We ran one-shot HSE06 on r²SCAN+rVV10 orbitals and geometries on a free-standing (110) film of 6 cation layers cut from tetragonal (P42/nmc) ZrO2 (indexed on a 3.6 × 3.6 × 5.2 Å cell, 1×2 cell, bare, held to its symmetry) (remark: not checked against measurements; keeps its phase only while its symmetry is held; the k-mesh can miss a band edge) and found that its Eea relative to the bulk conduction-band edge (mean of both sides) is 3.33 eV. When a free-standing rutile (P42/mnm) TiO2(100) slab with 6 cation layers (2×2 slab model with a 54 Å² cross section, 3 H2O added to each of its two faces) is calculated with one-shot HSE06 on r²SCAN+rVV10 orbitals and geometries (remark: not checked against measurements; sensitive to the arrangement of H; one-shot gaps come out too wide in this compound; the k-mesh can miss a band edge), the mean of the top- and bottom-surface EAs is 3.25 eV and the computed band gap (counting any surface states) is 4.13 eV.